## ZnInGaO4 in R3m, As atom occupying a Ga lattice site, ordered model, charge q = 0, n_def = 1×10²⁰ cm⁻³
r2SCAN + T-matrix and Boltzmann transport results
remark: this method missed its lab check; the real, disordered material conducts heat much less well; rough, as an atom is too loosely held to be harmonic
lattice thermal conductivity along the c axis at 300 K: 12.8 W m-1 K-1

## zinc-blende BP in F-43m, H on P's site, charge +2, H relaxed off the site, no free-carrier scattering, 1e20 defects/cm³
HSE06 (partly with r2SCAN force constants) + T-matrix and Boltzmann transport results
remark: the same calculation in r2SCAN missed its lab check on dopants that give free carriers; from a small supercell, whose images affect the defect strongly
κ_L (300 K, defect mass perturbation only): 359 W m-1 K-1
κ_lat at 300 K with the defect modeled as a pure force-constant perturbation: 127 W m-1 K-1

## w-AlN, Ir atom occupying an Al lattice site, defect conc. 1E20/cm3, q = -1, 3 unpaired e⁻, directional avg., excl. free-carrier scattering
r2SCAN + T-matrix and Boltzmann transport results
remark: this method missed its lab check on dopants that give free carriers; the defect's scattering is probably a little low; leaves out scattering by the defect's spin or reorientation
k_L (T = 300 K, boundary scattering length 20 nm): 28.3 W m-1 K-1
k_L (T = 300 K, boundary scattering length 100 nm): 58.2 W m-1 K-1
k_L (T = 300 K, boundary scattering length 1000 nm): 88.1 W m-1 K-1

## 3C-SiC, Ga atom occupying a C lattice site, 1 × 10^20 defects per cm^3, each with charge +1 and 2 unpaired electrons, no phonon scattering by free carriers
PBEsol (partly with r2SCAN force constants) + T-matrix and Boltzmann transport results
remark: the same calculation in r2SCAN missed its lab check on dopants that give free carriers; the defect's scattering is probably a little low; leaves out scattering by the defect's spin or reorientation; may not be converged in the phonon mesh; rough, as its electronic state depends on the k-points; sensitive to a small gap between the defect's levels
κ_lat at 300 K with the defect modeled as a pure force-constant perturbation: 179 W m-1 K-1

## α-Ga2O3, Fe atom occupying a Ga lattice site, 1 × 10^20 defects per cm^3, each with charge +2 and 3 unpaired electrons, no phonon scattering by free carriers
PBEsol (partly with r2SCAN force constants) + T-matrix and Boltzmann transport results
remark: the same calculation in r2SCAN missed its lab check on dopants that give free carriers; the defect's scattering is probably a little low; leaves out scattering by the defect's spin or reorientation
lattice thermal conductivity perpendicular to the c axis at 300 K: 13.6 W m-1 K-1
lattice thermal conductivity along the c axis at 300 K: 14.2 W m-1 K-1

## cubic diamond (C), substitutional La, 1 × 10²⁰ cm⁻³ neutral defects, each with 1 unpaired spin
PBEsol (partly with r2SCAN force constants) + T-matrix and Boltzmann transport results
remark: the same calculation in r2SCAN missed its lab check; leaves out scattering by the defect's spin or reorientation; rough, as its electronic state depends on the k-points; the force constants are rough; sensitive to a small gap between the defect's levels
κ_L (300 K, defect mass perturbation only): 513 W m-1 K-1
κ_lat at 300 K with the defect modeled as a pure force-constant perturbation: 579 W m-1 K-1